DFT results

compound	symmetry	case	theory	remark	result
Hf3Co2Au3	P-62m	Pt substituting for Au, 1 in 9	SOGGA	-	density of states within about 0.4 eV of the Fermi level 0.639 states/eV per atom
lithium metatitanate (Li2TiO3)	C2/c, #15	-	PET-OMat-S+D3(BJ) (machine-learned potential)	-	volume 8.5 Å³/atom
Mg2NiO3	P-3m1, #164	-	PBEsol+U	-	calculated widest gap near the Fermi level 3.759 eV; calculated gap between filled and empty levels 3.759 eV
Al3AsSb2	P63mc, #186	neutral Al-on-As antisite defect (AlAs), 48-atom cell, from the pure elements	r2SCAN+D4	doubtful: it includes the strain energy of another functional's geometry	formation energy 3.36 eV
LuMoO6Ra2	Fm-3m, #225	neutral Lu-on-Ra antisite defect (LuRa), 40-atom cell, from the pure elements	r2SCAN+SOC	-	formation energy 2.18 eV
MgRh5Zn4	P4/mmm, #123	(110)-oriented surface, 8.5 Å film	DFT (PBEsol)	-	surface energy 1.89 J/m2
ZnTiO3	P-1	(001) surface, 10.0 Å film	DFT-LDA	-	surface energy 0.72 J/m2
Nb4WC2N3	P3m1	Si substituting for C (site 2 of 2), 12.5% Si	TASK	-	density of states within about 0.4 eV of the Fermi level 0.322 states/eV per atom